ordered Mg0.25Cd0.75S0.5Se0.5 [R-3m, #166] by r2SCAN+rVV10 → calculated bandgap 0.48 eV
RhNi7 [Fm-3m, #225], -2.4% isotropic strain within the (001) plane by WC → electronic DOS in a window of about ±0.2 eV centered on the Fermi energy 1.679 states/eV per atom, spin polarisation near the Fermi level -57.30 %, highest spin moment of any atom 0.781 Bohr magnetons
Ta3W2Ru [Cmmm] by PET-OMat-S (machine-learned potential) → formation energy from the elements -0.24 eV per atom
IrSbTe [P21/c, #14] by revTPSS → formation energy from the elements -0.38 eV per atom
SrGe2P2 [R-3m, #166], uniaxially strained by +0.75% along [0001] by r2SCAN+rVV10 → lattice constant a 3.872 Å, c lattice constant 25.34 Å, volumetric mass density 4.465 g cm⁻³, mean nearest-neighbour distance 2.618 Å, minimum first-shell coordination distance d_min of Ge 2.514 Å, longest Ge–X distance (X = first-shell neighbor) 2.514 Å
ordered Sn0.8Ge0.2Te [I4/mmm, #139], uniaxial ε_[001] = +3%, ε_⊥ = 0 by DFT (PBEsol) → E_strained − E_unstrained 9.992 meV/atom, stress along the uniaxial loading direction (positive for tension) 3.376 GPa
Hf5Al2N3 [R-3m, #166], uniaxially strained by +1% along [11-20] by r2SCAN meta-GGA → volume 14.9 Å3/atom
ordered CuGa0.5Al0.5Se2 [Aem2, #39] by SG4 → formation energy from the elements -0.46 eV per atom
Zn3Mn3Se2Te4 [P3m1, #156] by SevenNet-0 (machine-learned potential) → elastic modulus C44 9.92 GPa, polycrystalline Poisson's ratio ν (Hill average) 0.374, polycrystalline longitudinal elastic wave velocity v_l 3.469 km s⁻¹, v_t (polycrystal) 1.556 km s⁻¹, Debye temperature Θ_D from the average sound velocity 170.2 K
Sn2PtTe6 [P-3m1, #164] by BEEF-vdW → min. optical phonon freq. at Γ (imag. as negative) 18.94 cm^-1
diiron silicide [P-3m1, #164], -0.5% isotropic strain within the (0001) plane by MACE-MPA-0 (machine-learned potential) → volume 10.9 Å3/atom
BiInTe3 [R3m] by HSE06+D3 → calculated E_g^dir 1.251 eV
Cs2HfClBr5 [I4mm] by r2SCAN meta-GGA → volume 35.9 Å3/atom
MgZn2Te3 [I-4m2, #119] by SevenNet-l3i5 (machine-learned potential) → formation energy from the elements -0.61 eV per atom
PtPd2Cu9 [I4/mmm], I4/mmm order with 67% unlike pairs by N12 (remark: doubtful: it includes the strain energy of another functional's geometry) → total energy with respect to the P4/mmm-ordered phase -2.896 meV/atom
C5H5NO3S [P21/c, #14] by PET-OMat-S+D3(BJ) (machine-learned potential) → min. optical phonon freq. at Γ (imag. as negative) 27.10 cm^-1
Fe2Pt3Pd7 [C2/m], on the lattice of Fe2Pt3Ni7 by SevenNet-l3i5 (machine-learned potential) → bulk modulus B_0 597 GPa
MnNiGa2 [P4/mmm], on the lattice of MnPdGa2 by MS-B86bl → magnetic moment 0.64 μ_B/atom
Sc2SnS4 [Cmcm] by HSE06 hybrid DFT → calculated bandgap 1.24 eV
C6H3Cl3 [C2/c] by HSE06+D3 → calculated E_g^dir 4.892 eV, reciprocal of the direction-averaged inverse hole effective mass 2.165 mₑ
Y2ScIrAl3Sn2 [Amm2, #38] by HSE06 hybrid DFT → volume 20.9 Å3/atom
NbGe2O6 [P-31m] by r2SCAN meta-GGA (remark: doubtful: a missing or small moment may come from starting with too little spin, or none) → electronic DOS in a window of about ±0.2 eV centered on the Fermi energy 0.380 states/eV per atom, G_Hill 126.7 GPa, isotropic Young's modulus in the Voigt–Reuss–Hill (VRH) scheme 324.9 GPa, elastic modulus C11 426.9 GPa, elastic modulus C12 187.8 GPa, elastic modulus C13 169.4 GPa
Ba2SnSb2 [Immm] by HSE06 hybrid DFT → calculated bandgap 0.00 eV
Li2MgSiS4 [I-4, #82] by DFT (PBEsol) → formation energy from the elements -1.18 eV per atom